Computed values

[r2SCAN+rVV10 shifted to the HSE06 gap] OsTl2Br4Cl2 [C2/m]: refractive index nb at 589 nm = 2.51, refractive index at 589 nm at 4° to the c axis = 2.52, refractive index at 589 nm nearly normal to the bc plane = 2.58
[HSE] Tl2WCl6 (thallium tungsten chloride) [I4/mmm]: computed min. direct gap = 1.34 eV
[r²SCAN] ZrYPSe [R3m]: EFG tensor eigenvalue Vzz for P = 0.33 ×10²¹ V/m², (Vxx − Vyy)/Vzz at the P site = 0.00, EFG tensor eigenvalue Vzz for Se = 1.96 ×10²¹ V/m², (Vxx − Vyy)/Vzz at the Se site = 0.00
[r2SCAN+rVV10] Zr2TaSe6 (zirconium tantalum selenide) [C2/m]: C11 = 43.6 GPa, C12 = 17.8 GPa, C13 = 39.3 GPa, C22 = 124 GPa, C23 = 18.7 GPa, C33 = 62.1 GPa
[r2SCAN+U shifted to the HSE06 gap] KCr5O8 (potassium chromium oxide) [C2/m]: direct absorption edge (α = 1 μm⁻¹) = 4.53 eV, computed onset–gap separation (E_onset − E_gap) = 0.25 eV, direct absorption edge (α = 10 μm⁻¹) = 4.84 eV, absorption coefficient at 589 nm from direct transitions = 0.00 per μm, ideal PCE at 0.5 μm absorber thickness (direct transitions only) = 0.0 %
[r2SCAN+rVV10 shifted to the HSE06 gap] NaLuTe2 [P-3m1]: long-wavelength limit of the optical refractive index n∞ = 2.61, high-frequency dielectric constant = 6.79, real refractive index (589 nm) = 2.89, zero-frequency electronic birefringence Δn(0) = 0.159, Δn(589 nm) = 0.286, direct absorption edge (α = 1 μm⁻¹) = 2.96 eV
[r²SCAN] Sc-Cu-Ag compound Sc3Cu2Ag [P4/mmm]: ε2^inter(0.5 eV) = 81, ε2^inter(0.75 eV) = 31, ε2^inter(1 eV) = 12, ε2^inter(1.25 eV) = 8.1, ε2^inter(1.5 eV) = 7.6, ε2^inter(2 eV) = 6.8
[r²SCAN] La-Rh-Zn compound La6RhZn [I4/mmm]: density of states at the Fermi level = 0.91 per eV per atom